Computed values

compound & space group & case & method & remark & electron affinity χ [eV] & measured \\
\hline
rhombohedral LiMgH3 (lithium magnesium hydride) & R3c & (11-20) surface, d_slab = 5.0 Å & DFT (r2SCAN) & - & 1.96 & - \\
orthorhombic SnSi2Ge3 & Imm2 & (0 1 0) surface, 12.1-Å-thick slab passivated with hydrogen & DFT-PBEsol & - & 3.63 & - \\
alpha-Sn & Fd-3m & (001) surface, 11.6 Å film, hydrogen-capped & r2SCAN+SOC & - & 4.35 & - \\
1T-SnSSe & - & two-dimensional structure, 1L & r2SCAN+D3(BJ) & doubtful & 5.33 & - \\
ZrSiC2 & P63mc & (11-20) surface, 6.6 Å film & DFT-PBEsol & - & 2.86 & - \\
ScTeCl & - & Si substitutional on Sc (Si_{Sc}) in a sheet, with 8.33% silicon and +1% equibiaxial strain in the sheet plane & DFT-PBE & doubtful & 4.16 & - \\
Sn2SSe3 & Cm & sheet, 3 layers & PBE+D3(BJ) & doubtful & 5.15 & - \\
orthorhombic LiC (lithium carbide) & Immm & (0 1 0) surface, d_slab = 7.2 Å & PBEsol+D3 & - & 3.51 & - \\
trigonal In2GaP3 (indium gallium phosphide) & P3m1 & (11-20) surface, d_slab = 8.1 Å & HSE06@PBE & - & 3.73 & - \\
AlN (aluminum nitride) & - & (110) slab, ≈11-Å-thick layer & PW91 & - & 3.03 & - \\
ordered In0.75Ga0.25S & - & two-dimensional structure & PBE+D3(BJ) & doubtful & 4.76 & - \\
AgCl (silver chloride) & - & (001) slab, around 11 angstroms thick, outermost silver swapped out for lithium & SCAN & - & 3.17 & - \\
monoclinic AlNbO4 & C2/m & (100) surface, 17.4 Å film & DFT-PBE & - & 4.56 & - \\
orthorhombic SnPbNF & Pmm2 & two-dimensional structure, 1L & DFT (LDA) & doubtful & 4.91 & - \\
tetragonal WMgSr2O6 & - & (1 0 0) surface, d_slab = 5.6 Å & DFT-PBE & - & 2.13 & - \\
W2Se3S & Cm & sheet, 2 layers & optB88-vdW & doubtful & 3.65 & - \\
trigonal GaAl2NP2 & P3m1 & (11-20) surface, d_slab = 3.6 Å & DFT-PBE & - & 3.70 & - \\
wurtzite ZnTe & P63mc & (11-20) surface, d_slab = 4.4 Å & DFT-PBE & - & 2.93 & ZnTe (F-43m): electron affinity 3.5 eV (approximate value) \\
rutile SnO2 & P42/mnm & (100) surface, 4.8 Å film & HSE06@PBE & - & 6.08 & SnO2 (P42/mnm): electron affinity 4.9 eV \\
tetragonal YScN2 (yttrium scandium nitride) & P4/mmm & (1 1 0) surface, d_slab = 7.0 Å & PW91 & - & 3.01 & - \\
orthorhombic Ag2SO4 & - & (0 0 1) surface, d_slab = 12.3 Å & DFT-PBE & - & 4.87 & - \\
InS & C2/m & sheet, 1 layer & PBE+D3(BJ) & - & 3.73 & - \\
rhombohedral ordered Ga0.5Al0.5As & R3m & (11-20) surface, d_slab = 10.0 Å & DFT-PBEsol & - & 4.48 & - \\
monoclinic Al2Si2O7 & C2/c & (0 0 1) surface, d_slab = 8.8 Å & optB88-vdW & - & 2.34 & - \\
orthorhombic ordered Hf0.5Ti0.5O2 & Pmma & (1 0 0) surface, d_slab = 7.8 Å & WC & - & 4.58 & - \\
Pb3SSe2 & Immm & (001) surface, 19.6 Å film & HSE06@PBE & doubtful: the step to a band edge, which was taken from another method's bands, may not hold here & 4.09 & - \\
cubic Cs2GeCl6 & Fm-3m & (1 1 1) surface, d_slab = 5.9 Å & hybrid DFT (HSE06) & - & 3.67 & - \\
AgI-IV & - & two-dimensional structure, layer count 2 & PBE+D3 & - & 3.79 & - \\
α-quartz GeO2 & P3121 & (0001) surface, 7.5 Å film & WC & - & 5.65 & - \\
rhombohedral Al2CS & R3m & (11-20) surface, d_slab = 3.5 Å & DFT (LDA) & - & 2.99 & - \\
tetragonal KLiZnS2 (potassium lithium zinc sulfide) & I-4m2 & (1 0 0) surface, d_slab = 3.9 Å & DFT-PBE & - & 2.18 & - \\
tetragonal LiVF4 (lithium vanadium fluoride) & I41/a & (1 1 0) surface, d_slab = 5.1 Å & DFT-PBEsol & - & 5.10 & - \\